Computed values

compound  space group  system  method  remark  result
bare Cu(111)  -  reaction Ta(NMe2)5 → Ta(NMe2)4* + NMe2* (Ta(NMe2)5 = pentakis(dimethylamido)tantalum) at a full inhibitor layer of butanethiol (bound by BuSH → C4H9S* + ½ H2; 6.1 per nm²), 1.48 nm² cell  rev-vdW-DF2//r2SCAN+rVV10  not checked against measurements; a higher saddle may lie on the way; a surface atom is drawn up, over an unknown barrier; from a constrained structure, not a true saddle  transition-state energy relative to the separated reactants 2.67 eV; barrier height measured from the adsorbed state 3.14 eV; increase in TS energy caused by the inhibitor, relative to the uninhibited surface, each at its best site 2.30 eV
SiH2CH3* → SiHCH3* + H* on the Si-terminated tetragonal MoSi2(112) surface  -  -  r2SCAN+rVV10//rev-vdW-DF2  the same calculation in rev-vdW-DF2 missed its lab check; the saddle has no imaginary mode on a rigid slab  activation energy from the adsorbed reactant 0.24 eV
bare W(110) surface  -  surface W atom (bonded to 10 W, and to F and W of the adsorbate; level with the adsorbate-free surface's top heavy atom; one of 2 alike) beside the adsorbed product of the step WF6 → WF5* + F*, coverage 0.88 per nm²  PBEsol ΔSCF on r2SCAN+rVV10 geometries  its lab check passed, but had no case like this; the product may have lower forms  binding energy Eb of the tungsten 4f7/2 level with respect to the Fermi energy after calibration to one experimental line 31.30 eV; W 4f7/2 core-level shift with respect to the substrate line -0.09 eV
Mo  Im-3m  in tension along [100], other stresses relaxed  r²SCAN  -  Young's modulus E in the linear elastic regime 406 GPa
reaction TiCpNCl2* → TiCpNCl* + Cl* on N/Ti-terminated TiN(100)  -  -  optB88-vdW//rev-vdW-DF2  the same calculation in rev-vdW-DF2 missed its lab check  activation energy from the adsorbed reactant 0.54 eV
ZnO(0001) (wurtzite, hydroxylated, bridging OH 5.6/nm²)  -  band of the bend of OH bonded to three Zn (the higher in wavenumber of 2 such; 4 modes per cell) at the reacting site before the step O-H* + MoO2Cl2 → O-MoO2Cl* + HCl, 1.1 nm² cell  r2SCAN+rVV10  not checked against measurements; the slab has an unscreened polarization field  IR band intensity per simulation cell (electric field along the surface normal) 3.3 km/mol
the reaction N2O* → NO* + N* on Ir(111)  -  -  harmonic transition-state theory on RPBE//rev-vdW-DF2  -  lg(k_rev/s⁻¹) at 300 °C, site-normalised, unit coverages 0.4; log10 of the fraction of gas-phase collisions with the surface that lead to reaction at 300 °C -8.3
a-InGaZnO (In:Ga:Zn = 10:1:1)  -  O atom (bonded to 3 In; 3.96 Å from the defect) at interstitial H (charge -1; as a hydroxyl; nearest metals In at 2.6 Å, Ga at 2.7 Å, In at 2.7 Å, In at 2.7 Å and In at 2.8 Å)  HSE06 on r2SCAN geometries  such values missed their lab check; a learned potential made the glass; it may ionize in a larger cell; metals trap two of the electrons, and in HSE06 such forms are almost never as stable as charge +1  ¹⁷O quadrupolar coupling constant C_Q 4.81 MHz
amorphous In-Zn-O with In:Zn = 1:3  -  O vacancy (charge +1; the missing O was bonded to 1 In and 3 Zn; nearest metals Zn at 1.9 Å, Zn at 2.0 Å, Zn at 2.4 Å, In at 2.6 Å and Zn at 3.1 Å)  HSE06 on r2SCAN geometries  not checked against measurements; a learned potential made the glass; it may ionize in a larger cell; this form is never the stable one in HSE06  standard deviation of the full EPR spectrum due to In, Ga and H hyperfine splittings 23.7 mT; standard deviation σ of the entire In, Ga and H hyperfine pattern in ESR after removing the nucleus with the largest contribution 18.3 mT; unpaired-spin participation ratio relative to the cell size (about 150 atoms) 0.101
surface reaction Si(CH3)3_ads → Si(CH3)2_ads + CH3_ads over Ru(0001)  -  -  r2SCAN+rVV10//rev-vdW-DF2  not checked against measurements  energy of reaction with all species adsorbed separately -0.56 eV
polar orthorhombic (Pca21) Hf0.5Zr0.5O2 with Gd on 3.12% of the cation sites, Ga on 3.12% of the cation sites and compensating vacancies on 1.56% of the O sites  -  stress-free, one quasi-random Hf15Zr15GdGaO63 cell, uniform polarization reversal with the polar and spacer layers swapping roles  GGA-PBEsol  the same calculation in r2SCAN+rVV10 missed its lab check; real films switch at far lower fields  intrinsic coercive field from max. dE/dP along the path, forward switching 9.4 MV/cm; backward-switching intrinsic Ec, from the steepest gradient of the energy–polarization path 8.5 MV/cm
hydroxylated monoclinic HfO2(-111), with 2.3 terminal OH and 2.3 bridging OH per nm²  -  S atom (bonded to H and C, and to Hf of the surface; donating an H bond to O) of intact adsorbed EtSH, coverage 0.76 per nm²  r2SCAN ΔSCF on r2SCAN+rVV10 geometries  its lab check passed, but had no case like this  BE(S 2p3/2) relative to E_vac of the surface prior to adsorption (single-line experimental calibration) 168.17 eV